With N12, we obtain for Cu substituting for Rh (Cu_{Rh}) in tetragonal NbRh intermetallic (space group P4/mmm) (1 out of 16) a density of states within about 0.4 eV of the Fermi level of 0.893 states/eV per atom.
Calculations on Hf substituting for Ti in TiRh4Zn2Al (space group P4/mmm) (1 in 4) with r2SCAN meta-GGA yield a density of states within about 0.4 eV of the Fermi level of 0.239 states/eV per atom.
Calculations on Sn6AsTe3S2 (space group C2/m) with HSE06 hybrid DFT yield a density of states within about 0.4 eV of the Fermi level of 0.275 states/eV per atom.
With TM, we obtain for tetragonal RuRh₂Ga₃ intermetallic (space group P4/mmm) a density of states within about 0.4 eV of the Fermi level of 0.333 states/eV per atom.
With DFT (PBEsol), we obtain for La substituting for Gd (La_{Gd}) in tetragonal GdV₂O₄ (gadolinium vanadium oxide) (space group I4₁/amd) (1 out of 4) (remark: not the ground state) a density of states within about 0.4 eV of the Fermi level of 0.579 states/eV per atom, a spin polarisation near the Fermi level of 15.00 %, a net spin moment of the cell of 36.71 μB and a largest spin moment on one atom of 6.804 μB.
With DFT (PBEsol), we obtain for InGa2NAs2 (space group P1) a density of states within about 0.4 eV of the Fermi level of 0.092 states/eV per atom.
With DFT (PBEsol), we obtain for LiIrSn4 (space group Fmmm) a density of states within about 0.4 eV of the Fermi level of 0.239 states/eV per atom.
With r2SCAN meta-GGA, we obtain for Ta substituting for Y (Ta_{Y}) in B2 YIn (space group Pm3̄m) (1 out of 16) a density of states within about 0.4 eV of the Fermi level of 0.621 states/eV per atom.
With HSE06 hybrid DFT, we obtain for a neutral missing S atom (v_{S}) (site 2 of 3) in a sheet of FeNb₂S₆ (iron niobium sulfide) (calculated in a cell of 27 atoms) a density of states within about 0.4 eV of the Fermi level of 0.128 states/eV per atom, a spin polarisation near the Fermi level of -19.15 %, a net spin moment of the cell of 6.931 μB and a largest spin moment on one atom of 3.184 μB.
Calculations on Al substituting for Pb (Al_{Pb}) in cubic Pb₂TiNbO₆ (lead titanium niobium oxide) (space group Fm3̄m) (1 out of 8) with r2SCAN+SOC yield a density of states within about 0.4 eV of the Fermi level of 0.241 states/eV per atom.
Calculations on a neutral N vacancy in La2MnZnN (space group P4/mmm) (30-atom cell) with HSE06 hybrid DFT yield a density of states within about 0.4 eV of the Fermi level of 0.500 states/eV per atom, a net spin moment of the cell of 0.001 μB and a largest spin moment on one atom of 3.818 μB.
With GAM, we obtain for orthorhombic BaZnGa intermetallic (space group Pnma) a density of states within about 0.4 eV of the Fermi level of 0.668 states/eV per atom.